DFT results

crystal & case & method & remark & core-level C 1s binding energy (from the vacuum level of the adsorbate-free surface, calibrated to one measured line) [eV] \\
\hline
α-cristobalite SiO2(101) with 4.9 single silanols per nm² & C atom (in C2H7AlN; bonded to 3 H and C) of the adsorbed product of the step O-AlEt2* + NH3 → O-AlEt(NH2)* + C2H6 (earlier: AlEt3 monomer binds at O-H and loses Et as C2H6), coverage 0.61 per nm² & HSE06 ΔSCF on r2SCAN+rVV10 geometries & its lab check passed, but had no case like this; the product may have lower forms & 289.77 \\